Simulation summary

| Compound | Method | Remark | Result |
|---|---|---|---|
| the Σ9 (110) twist grain boundary in fcc Rh | r2SCAN | this method missed its lab check | interfacial energy of the grain boundary 1.676 J m⁻²; excess volume per unit area 0.33 angstrom |
| asymmetric 40.5° grain boundary (5 -14 3)/(-5 -13 6) (Σ23) in fcc Al | RPBE | not checked against measurements; sensitive to the k-points | specific grain boundary energy 0.57 J m⁻² |
| the Σ19 (116)[1-10] symmetric tilt grain boundary in rock-salt TiN | RPBE | not checked against measurements | interfacial energy of the grain boundary 1.964 J m⁻² |
| Σ33 (554)[1-10] symmetric tilt grain boundary in bcc Ta | r2SCAN | this method missed its lab check | specific grain boundary energy 1.503 J m⁻²; excess volume per unit area 0.12 angstrom |
| Σ3 [1-10] asymmetric tilt grain boundary with boundary planes (33-2) and (-1 -1 14) in bcc W | r2SCAN | this method missed its lab check | interfacial energy of the grain boundary 1.680 J m⁻²; excess volume per unit area 0.18 angstrom |
| asymmetric 61.9° grain boundary (1 -5 5)/(-7 -1 1) (Σ17) in fcc Ag | RPBE | not checked against measurements | specific grain boundary energy 0.29 J m⁻² |
| (11-23) twin boundary of TaN with the WC structure | r2SCAN | not checked against measurements | specific grain boundary energy 2.847 J m⁻²; excess volume per unit area 0.75 angstrom |
| Σ5 (110)/(7-10)[001] asymmetric tilt grain boundary in bcc Nb | PBEsol | the same calculation in r2SCAN missed its lab check; may depend on the cell's size | interfacial energy of the grain boundary 1.373 J m⁻² |
| (114)[1-10] symmetric tilt grain boundary in θ-CuAl2 | RPBE | not checked against measurements; sensitive to the k-points | interfacial energy of the grain boundary 0.193 J m⁻² |
| Σ73 (830)[001] symmetric tilt grain boundary in fcc Cu | RPBE | the same calculation in r2SCAN missed its lab check | interfacial energy of the grain boundary 0.854 J m⁻² |
| the (11-23) twin boundary in WC-type WC | r2SCAN | not checked against measurements | specific grain boundary energy 4.073 J m⁻²; excess volume per unit area 0.26 angstrom |
| Σ3 [1-10] (552)/(112) asymmetric tilt boundary in fcc iridium | r2SCAN | this method missed its lab check | specific grain boundary energy 0.777 J m⁻²; excess volume per unit area 0.15 angstrom |
| (10-12)[1-210] symmetric tilt grain boundary in hcp Os | RPBE | the same calculation in r2SCAN missed its lab check | interfacial energy of the grain boundary 1.193 J m⁻² |
| asymmetric 38.8° grain boundary (-8 -11 10)/(16 -5 -2) (Σ95) in CsCl-type RuAl | PBEsol | not checked against measurements | specific grain boundary energy 1.79 J m⁻² |
| the Σ3 (112)[1-10] symmetric tilt grain boundary (coherent twin) in bcc Mo | r2SCAN | this method missed its lab check | specific grain boundary energy 0.627 J m⁻²; excess volume per unit area 0.07 angstrom |
| Σ17 (410)[001] symmetric tilt GB of CsCl-type NiAl | PBEsol | not checked against measurements | interfacial energy of the grain boundary 1.155 J m⁻² |
| (1 0 -1)/(-3 3 -2) asymmetric GB (θ = 83°) of MoSi2 (C11b) | RPBE | not checked against measurements | specific grain boundary energy 1.65 J m⁻² |
| asymmetric (1 -3 10)/(1 -1 -6) GB (θ = 68°) in Ru2Al3 with the Os2Al3 structure | PBEsol | not checked against measurements; a lower structure may exist | specific grain boundary energy 1.57 J m⁻² |
| the Σ5 (210)[001] symmetric tilt grain boundary in rock-salt MgO | RPA | not checked against measurements; a coarse k-mesh | interfacial energy of the grain boundary 1.612 J m⁻² |
| Σ3 [1-10] asymmetric tilt grain boundary joining the (11-1) and (-1-15) planes in rocksalt HfN | PBEsol | not checked against measurements | interfacial energy of the grain boundary 2.043 J m⁻² |
| the Σ37 (743)[-111] symmetric tilt grain boundary in CsCl-type IrAl | RPBE | not checked against measurements; may depend on the cell's size | interfacial energy of the grain boundary 1.000 J m⁻² |
| the Σ13 (510)[001] symmetric tilt grain boundary in fcc Au | r2SCAN | this method missed its lab check | interfacial energy of the grain boundary 0.407 J m⁻²; excess volume per unit area 0.32 angstrom |
| (50-52)[1-210] symmetric tilt grain boundary of hcp Ru | r2SCAN | this method missed its lab check | specific grain boundary energy 1.687 J m⁻²; excess volume per unit area 0.22 angstrom |
| (41-52) twin boundary of MoP with the WC structure | r2SCAN | not checked against measurements | specific grain boundary energy 1.899 J m⁻²; excess volume per unit area 0.34 angstrom |